Simulation summary

formula & space group & functional & result \\
\hline
GaAl₂P₃ & P3m1 & r2SCAN & G_Hill 53.99 GPa; VRH Young's modulus 135.0 GPa; c11 172.0 GPa; c12 54.75 GPa; c13 43.95 GPa \\
La₂Hf₂O₇ & C2/m & CHGNet 0.3.0 (machine-learned potential) & G_Hill 24.01 GPa; VRH Young's modulus 66.68 GPa; Hill-averaged Poisson ratio 0.389; vL (polycrystal) 4.625 km s⁻¹; transverse sound velocity vt of the polycrystalline aggregate 1.974 km s⁻¹; θD from elastic constants 252.1 K \\
Hg3Cd3SSe5 & P3m1 & Stillinger-Weber (force field) & G_Hill 25.43 GPa; VRH Young's modulus 66.12 GPa; c11 91.45 GPa; c12 38.96 GPa; c13 35.05 GPa; c33 94.73 GPa \\
CuHg₂InSe₄ & Cm & PET-OMAD-S (machine-learned potential) & G_Hill 16.04 GPa; VRH Young's modulus 43.62 GPa; Hill-averaged Poisson ratio 0.359; vL (polycrystal) 3.215 km s⁻¹; transverse sound velocity vt of the polycrystalline aggregate 1.506 km s⁻¹; θD from elastic constants 169.8 K \\